{"formula": "In4PdLa", "sg": "Cmcm, No. 63", "case": "(1 1 0) face, 4.4-Å-thick slab", "xc": "DFT (r2SCAN)", "E_surf [J m-2]": 0.9}
{"formula": "Ga2Al2NP3", "sg": "P3m1", "case": "(11-20) surface, 7.3 Å film", "xc": "DFT (r2SCAN)", "remark": "doubtful: it includes the strain energy of another functional's geometry", "E_surf [J m-2]": 0.5}
{"formula": "PtNi3", "sg": "C2/m", "case": "(010) surface, 5.2 Å film", "xc": "MEAM (force field)", "E_surf [J m-2]": 1.9}
{"formula": "AlGaAs2", "sg": "P-3m1, No. 164", "case": "(11-20) face, 7.5-Å-thick slab", "xc": "SCAN+rVV10", "remark": "doubtful: it includes the strain energy of another functional's geometry", "E_surf [J m-2]": 0.5}